Compound & Symmetry & System & Method & Result \\
\hline
Zn$_{6}$TeSO$_{4}$ & Cm, monoclinic & - & DFT-PBE & volume 15.6 Å³/atom \\
NiCu & P4/nmm, tetragonal & - & DFT-PBEsol & density of states within about 0.2 eV of the Fermi level 1.085 states/eV per atom; mean Fermi velocity 2.639 10⁵ m/s; spin polarisation near the Fermi level -52.79 %; largest spin moment on one atom 0.340 μB \\
LuOCl (lutetium oxide chloride) & P4/nmm, tetragonal & - & DFT-PBE & lattice constant a 3.738 Å; lattice constant c 8.267 Å; density 6.509 g/cm³; mean distance to the nearest neighbour 2.472 Å; mean distance from Lu to its 4 nearest neighbours 2.190 Å \\
AuCoAs2 & P-3m1 & (10-10) surface, 6.7 Å film & DFT-PBE & mean distance to the nearest neighbour 2.425 Å; distance between the film's outermost nuclei 5.186 Å; shortest distance between two atoms 2.353 Å \\